Task: estimate the SevenNet-l3i5 (machine-learned potential) result for orthorhombic Ag4 Al1 (space group #71).
Answer: Voigt–Reuss–Hill shear modulus 16.56 GPa, E$_{Hill}$ 46.85 GPa, isotropic Poisson ratio (VRH) 0.415, polycrystalline longitudinal sound velocity 3.608 km s⁻¹, S-wave velocity of the polycrystalline material 1.377 km s⁻¹ and Debye temperature derived from elastic moduli 179.3 K

Q: What does PET-MAD-S 1.6+D3(BJ) (machine-learned potential) give for Cs2PdBr3Cl (space group Amm2)?
A: The Voigt–Reuss–Hill shear modulus is 7.67 GPa, the E$_{Hill}$ is 18.94 GPa, the isotropic Poisson ratio (VRH) is 0.235, the polycrystalline longitudinal sound velocity is 2.390 km s⁻¹, the S-wave velocity of the polycrystalline material is 1.407 km s⁻¹ and the Debye temperature derived from elastic moduli is 136.1 K.